We ran HSE06 on Bi-site Sn (Sn_Bi) in orthorhombic Cs2LiBi in #63 (site fraction 1/8) (remark: doubtful: the step to a band edge, which was taken from another method's bands, may not hold here) and found that its theoretical max. energy gap near EF is 0.571 eV and its theoretical highest occupied to lowest unoccupied eigenvalue gap is 0.571 eV.
When Sc3PdAl3Si2 in P-62m is calculated with PBEsol, the lowest zone-centre optic mode frequency (negative when imaginary) is 142.0 cm^-1.
When the (010) facet of triclinic Mn2Fe5 in #2 (10.6 Å thick) is calculated with HSE06, the magnetization M is 3.24 Bohr magnetons per atom.
We ran rev-vdW-DF2 on Al4Se5S in Cm and found that its theoretical bandgap is 1.86 eV.
We ran r2SCAN on tetragonal U2Pt2In in #127 (remark: not the ground state) and found that its mean density of states in a window of roughly ±0.2 eV centred on EF is 1.252 states/eV per atom, its spin polarization P close to the Fermi level is 42.09 % and its maximum site-projected spin moment is 2.159 μ_B.
When the (001) facet of monoclinic Pt3Au2Cu4 in #12 (15.6 Å thick) is calculated with EAM (force field), the surface energy σ is 2.75 J/m2.
When W substituting for Ti in ZrTiGe in I4/mmm (1 in 10) is calculated with PBEsol, the mean density of states in a window of roughly ±0.4 eV centred on EF is 0.822 states/eV per atom.
When a (11-20)-oriented film of Rb4BeP2 (thickness ≈ 9 Å, indices referred to the ordered cell, Mg substituted for the outermost Be) is calculated with r2SCAN, the conduction band minimum below the vacuum level is 2.15 eV.
We ran PBEsol on the (101) surface of TlAlPo2 in I4/mcm (5.4 Å film) and found that its ionization potential is 4.68 eV.
We ran PBEsol+U+D3(BJ) on tetragonal NpCuPO in #129 and found that its mean density of states in a window of roughly ±0.2 eV centred on EF is 0.752 states/eV per atom, its spin polarization P close to the Fermi level is 76.56 % and its maximum site-projected spin moment is 2.954 μ_B.
When the (001) facet of monoclinic RhNbO4 in #13 (7.7 Å thick) is calculated with r2SCAN+D3(BJ), the ionization potential is 6.00 eV.
When a neutral missing La atom (v_La) (site 3 of 3) in tetragonal La8GeSe7 in #139 (32-atom supercell, elemental reference states) is calculated with HSE06 (remark: doubtful: it includes the strain energy of another functional's geometry), the E_form is 2.70 eV.
We ran r2SCAN on monoclinic Y2ScIrGa3SnGe in #6 and found that its bulk modulus B is 93 GPa.
We ran r2SCAN on neutral antisite Sc on the Ni sublattice (Sc_Ni) (site 2 of 4) in monoclinic Sc3Ni8Sn in #8 (36-atom supercell, elemental reference states) and found that its E_form is 1.32 eV.
We ran HSEsol on a (100)-oriented film of CaCuP2 (thickness ≈ 10 Å, indices referred to the ordered cell, Y substituted for the outermost Ca) and found that its magnetization M is 0.01 Bohr magnetons per atom.
When the (101) facet of tetragonal Ti2VGe2 in #127 (7.7 Å thick) is calculated with HSE06, the mean density of states in a window of roughly ±0.2 eV centred on EF is 0.415 states/eV per atom.
We ran PBEsol on a neutral Zn vacancy (site 3 of 7) in Zn7S6Se in Cm (28-atom cell, from the pure elements) and found that its E_form is 3.95 eV.
We ran PBEsol on Bi-site In (In_Bi) (site 1 of 2) in rhombohedral La8SnBi4Te3 in #166 (site fraction 1/8) and found that its mean density of states in a window of roughly ±0.4 eV centred on EF is 0.402 states/eV per atom.
We ran r2SCAN on tetragonal LaRhGe in #109 and found that its unit cell dimension a is 4.381 Å, its lattice parameter c is 14.15 Å, its density is 7.689 g/cm3, its mean NN distance is 2.664 Å and its separation of the closest pair of atoms is 2.444 Å.
We ran HSE06 on tetragonal PtAg8 in #139 and found that its mean density of states in a window of roughly ±0.4 eV centred on EF is 0.218 states/eV per atom.
We ran HSE06@PBE on the (001) facet of beta-Sb2O3 (5.4 Å thick) and found that its theoretical Eg (direct) is 1.355 eV. When bulk Sb2O3 (orthorhombic, Pccn) is measured, the optical gap is 3.3 eV.
When the (010) facet of monoclinic LiLa2NbO6 in #14 (8.6 Å thick) is calculated with SevenNet-l3i5+D3(BJ) (machine-learned potential), the surface energy σ is 1.23 J/m2.
We ran r2SCAN+SOC on MgLa2Sn9 in P4/mmm and found that its mean density of states in a window of roughly ±0.4 eV centred on EF is 0.471 states/eV per atom.
We ran PBEsol on the (110) facet of monoclinic BaGaTaO5 in #15 (10.7 Å thick) and found that its conduction band minimum below the vacuum level is 1.92 eV.